Computed values

When Co4WTi in No. 216 (-3% uniaxial deformation along [110], cell otherwise fixed) is calculated with DFT (PBE), the theoretical E_gap is 0.00 eV.
When In2Ga3Al3N8 in Pm is calculated with PBE0@PBE, the theoretical lowest direct bandgap is 2.880 eV.
We ran PBE+D2 on AlMo6Ti in No. 200 (+3% uniaxial strain parallel to [111]) and found that its density of electronic states g(E) within roughly 0.2 eV on either side of the Fermi level is 0.717 states/eV per atom.
When Mn4KO8 in No. 12 is calculated with PBE+U, the enthalpy of formation is -1.95 eV atom⁻¹.
When ZnSe in No. 186 (lattice parameters set to ZnS values) is calculated with PBE0@PBE, the theoretical E_gap is 3.68 eV. Experimentally, unstrained ZnSe (wurtzite, P63mc) has a band gap of 2.8 eV (300 K, direct).
When W2VCrN4 in Pmm2 (+1% uniaxial strain along [100]) is calculated with DFT (PBE), the cell parameter a is 2.833 angstrom, the b-axis length is 11.07 angstrom, the c is 4.822 angstrom, the mass density is 11.56 g/cc, the average nearest-neighbor distance ⟨dNN⟩ is 2.110 angstrom and the shortest N nearest-neighbour distance is 2.072 angstrom.
We ran PBE0 on wurtzite AlN in No. 186 (-2% uniaxial strain parallel to [0001]) and found that its theoretical E_gap is 6.25 eV. Measurements on unstrained AlN (2H, P63mc) find a band gap of 6.2 eV (direct).
We ran DFT (PBEsol) on TiO2 in No. 181 (biaxial ε∥ = -3%, (0001) plane) and found that its electron effective mass is 1.16 m₀. As measured, unstrained TiO2 (anatase, I41/amd) has an electron mass of 1 m_e (single crystal).
When Ti2Ba2N3F3 in No. 8 (biaxial ε∥ = +0.8%, (010) plane) is calculated with DFT (PBE), the mean atomic volume is 15.3 Å3/atom.
We ran SevenNet-l3i5 (machine-learned potential) on ordered InAl0.75Ga0.25S3 in No. 146 and found that its elastic stiffness coefficient c44 is 16.28 GPa, its νH is 0.364, its longitudinal acoustic velocity (polycrystalline average) is 5.205 km s⁻¹, its transverse acoustic velocity vT in polycrystalline form is 2.407 km s⁻¹ and its θD from the mean sound velocity is 296.1 K.
When Ge2Bi2Te5 in No. 8 (+3% (010) biaxial strain, out-of-plane dimension fixed) is calculated with GLLB-SC, the theoretical lowest direct bandgap is 0.893 eV.
We ran r2SCAN meta-GGA on zinc blende GeC (biaxial ε∥ = -2%, (001) plane) and found that its E_strain is 12.56 meV/atom and its direction-averaged in-plane stress σip (positive for tension) is -8.277 GPa.
We ran MACE-MPA-0+D3(BJ) (machine-learned potential) on ordered W0.25Mo0.75S2 in No. 25 (biaxial ε∥ = -3%, (010) plane) and found that its mean atomic volume is 17.1 Å3/atom.
We ran DFT-LDA on Sn4Ge3 in No. 12 and found that its density of electronic states g(E) within roughly 0.2 eV on either side of the Fermi level is 0.460 states/eV per atom.
When NiBaSe2 in No. 166 (biaxial ε∥ = +1%, (0001) plane) is calculated with DFT (PBEsol), the magnetic moment is 0.00 μB/atom.
When ordered W0.75Mo0.25S1.5Se0.5 in No. 44 is calculated with GFN1-xTB (tight binding), the theoretical E_gap is 1.15 eV.
When rock salt YbSe in No. 225 (+3% (001) biaxial strain, out-of-plane dimension fixed) is calculated with HSE06 hybrid DFT (remark: 4f levels left out), the theoretical lowest direct bandgap is 3.693 eV.
We ran MACE-MPA-0 (machine-learned potential) on SnCSi2O8 in Pmmm and found that its mean atomic volume is 8.7 Å3/atom.
We ran PBE0@PBE on In3Ga2AlN6 in Cm and found that its theoretical lowest direct bandgap is 2.405 eV.
When ordered Mg0.5Cd0.5GeP2 in No. 82 (biaxial ε∥ = -1.2%, (001) plane) is calculated with DFT (PBEsol) (remark: doubtful: the result may have an error that comes from the set-up or the analysis), the harmonic average of the effective mass of holes over crystal directions is 0.280 m₀.
We ran PBE+D3(BJ) on BiIn2SbTe6 in R3m and found that its cell parameter a is 4.311 angstrom, its c is 58.59 angstrom, its mass density is 7.005 g/cc, its average nearest-neighbor distance ⟨dNN⟩ is 2.996 angstrom, its shortest In nearest-neighbour distance is 2.910 angstrom and its maximum first-shell bond length around indium is 3.114 angstrom.
We ran r²SCAN+rVV10 on PtTiS4 in No. 10 and found that its mean atomic volume is 19.3 Å3/atom.
When ordered PbZr0.5Ti0.5O3 in No. 38 (biaxial ε∥ = +2.25%, (001) plane) is calculated with DFT (PBEsol), the cell parameter a is 4.111 angstrom, the b-axis length is 8.188 angstrom, the c is 8.148 angstrom, the mass density is 7.864 g/cc, the average nearest-neighbor distance ⟨dNN⟩ is 2.053 angstrom and the shortest Pb nearest-neighbour distance is 2.432 angstrom.
We ran PET-OMAD-S (machine-learned potential) on AuLa in No. 221 and found that its bulk modulus B is 74 GPa.